Computed values

crystal  symmetry  system  theory  remark  result
orthorhombic HfTi₃N₄  Pmm2, No. 25  -  MS0  doubtful: it includes the strain energy of another functional's geometry  formation energy -1.70 eV per atom
orthorhombic GaInPSb  I2₁2₁2₁, No. 24  -  MACE-MPA-0 (machine-learned potential)  -  V/N 28.0 A^3/atom
hexagonal HfZrCTe  P6̄m2, No. 187  -  PBEsol  -  V/N 17.3 A^3/atom
tetragonal Na₂LiSbSe₄  I4̄, No. 82  -  r2SCAN  without LO-TO splitting  maximum zone-center phonon frequency (no LO-TO splitting) 374 cm-1
Si2GeGa  Cm  -  LDA  -  V/N 18.5 A^3/atom
monoclinic GeBiTe₂Se  C2, No. 5  -0.5% biaxial strain in the (001) plane  DD-r2SCANH  -  calculated bandgap energy 0.86 eV
tetragonal SrCuIn₂Ge  I4mm, No. 107  -  HSE06  -  electronic density of states near the Fermi level (within about 0.2 eV) 0.194 states/eV per atom
Ta2V3Mn  R-3m  on the lattice of Zr2V3Mn  HISS  -  electronic density of states near the Fermi level (within about 0.2 eV) 0.342 states/eV per atom